Task: estimate the DFT (r2SCAN) result for KPdZrF7 (Pnna).
Answer: mean electron mass 42.00 m_e

Task: estimate the DFT (r2SCAN) result for Ca2AsN3 (Cmce).
Answer: mean electron mass 0.80 m_e

Q: What does r2SCAN+rVV10 give for Cs3CeEr2S6 (C2/m)?
A: The mean electron mass is 0.53 m_e.

Task: estimate the r2SCAN+rVV10 result for C13H13NOS (Pc).
Answer: mean electron mass 2.20 m_e

Task: estimate the DFT (r2SCAN) result for Sr2Ru3O8 (C2/m).
Answer: mean electron mass 8.80 m_e

Q: What does r2SCAN+rVV10 give for Rb2AgVSe4 (Fddd)?
A: The mean electron mass is 4.60 m_e.

Task: estimate the r2SCAN+rVV10 result for CsRbTlSb (Imm2).
Answer: mean electron mass 0.72 m_e

Task: estimate the DFT (r2SCAN) result for ZnGa2TeS3 (P1).
Answer: mean electron mass 0.24 m_e